| Compound | Space group | Case | Functional | V/N [Å³/atom] |
|---|---|---|---|---|
| NbTaC | P21/m | - | HSE06 hybrid DFT | 13.8 |
| Rh2TiNb3 | P4mm | - | PET-OMat-S (machine-learned potential) | 16.7 |
| ilmenite zinc metastannate | - | +1.2% [0001] uniaxial strain | PET-MAD-S 1.6 (machine-learned potential) | 11.5 |
| NbTi2Si3 | P-6m2 | - | MACE-MPA-0 (machine-learned potential) | 15.3 |
| SnPd5Se2 | I4/mmm | (001) plane strained biaxially by -3% | r²SCAN+D3(BJ)-ATM | 17.6 |
| rock-salt MgSe | Fm-3m | - | DFT-LDA | 19.7 |
| InRhNbLi | F-43m | - | PBE0 | 15.5 |
| NiPt2Ge | Fmmm | - | DFT-LDA | 13.4 |
| Mg2La4SrBaO10 | I422 | - | DFT (PBEsol) | 14.8 |
| TaLaCa2O6 | R-3 | P = 20 GPa | r2SCAN meta-GGA | 12.8 |
| In2K3I5 | C2/m | - | HSE06 hybrid DFT | 45.0 |
| RhNa2 | Fm-3m | P = 2 GPa | SCAN | 23.7 |